According to vdW-DF-cx, LaCl<sub>2</sub>I (R-3m) (remark: without LO-TO splitting) has a top zone-centre optical mode of 265 1/cm.
At the HSE06 level, Rb2SnCl2I4 (C2/m) (remark: without LO-TO splitting) shows a top zone-centre optical mode of 276 1/cm.
At the PBEsol level, LiMgAgTe2 (I-4m2) (remark: without LO-TO splitting) shows a top zone-centre optical mode of 265 1/cm.
At the HSE06 level, ordered Ga<sub>0.75</sub>Al<sub>0.25</sub>Sb (Amm2) (uniaxially strained by +1.2% along [001]) (remark: without LO-TO splitting) shows a top zone-centre optical mode of 327 1/cm.
At the r2SCAN level, lithium indium gallium selenide (Li<sub>2</sub>InGaSe<sub>4</sub>) (I-4) (+3% strain along [001], no Poisson relaxation) (remark: without LO-TO splitting) shows a top zone-centre optical mode of 334 1/cm.
According to r2SCAN, CrB-type scandium monosilicide (Cmcm) (remark: without LO-TO splitting) has a top zone-centre optical mode of 394 1/cm.
At the HSE06 level, yttrium gallium oxide (Y<sub>3</sub>GaO<sub>6</sub>) (Cmc2<sub>1</sub>) (pressure: 8 GPa) (remark: without LO-TO splitting) shows a top zone-centre optical mode of 710 1/cm.
At the r2SCAN level, PbLaNaSeTe<sub>2</sub> (Cmcm) (remark: without LO-TO splitting) shows a top zone-centre optical mode of 240 1/cm.
According to MACE-MPA-0 (machine-learned potential), the Hf-Ag compound HfAg<sub>5</sub> (P4/mmm) ((001) in-plane biaxial strain of +1%) (remark: without LO-TO splitting) has a top zone-centre optical mode of 146 1/cm.
According to PBEsol, AgGa2PTe2 (I-4m2) (remark: without LO-TO splitting) has a top zone-centre optical mode of 323 1/cm.
At the PET-OMat-S (machine-learned potential) level, strontium magnesium selenide (SrMgSe<sub>2</sub>) (R-3m) (remark: without LO-TO splitting) shows a top zone-centre optical mode of 246 1/cm.
According to Hartree-Fock, potassium magnesium zirconium sulfide (K<sub>2</sub>MgZrS<sub>4</sub>) (P2/m) (remark: without LO-TO splitting) has a top zone-centre optical mode of 340 1/cm.